DFT results

Tl$_2$U$_3$TiO$_{12}$ (R$\bar{3}$m) | r2SCAN shifted to the HSE06 gap+SOC | refractive index at 589 nm (across c) 2.17 | refractive index at 589 nm (along c) 2.20
In2CrNpO8 (Cmmm) | r2SCAN shifted to the HSE06 gap | refractive index at 589 nm (along a) 2.51 | refractive index at 589 nm (along b) 2.10 | refractive index at 589 nm (along c) 2.43
VO$_2$ (Pnma) | r2SCAN+U shifted to the HSE06 gap | refractive index at 589 nm (along a) 2.48 | refractive index at 589 nm (along b) 2.51 | refractive index at 589 nm (along c) 2.69; vs measured: VO2 (P21/c): refractive index 2.51 (at 630 nm), refractive index 2.76 (at 3400 nm)
CuGe12Si16P3 (P1) | r2SCAN shifted to the HSE06 gap | refractive index at 589 nm (at 23° from a) 4.32 | refractive index at 589 nm (at 38° from c) 4.47 | refractive index at 589 nm (at 51° from b) 4.48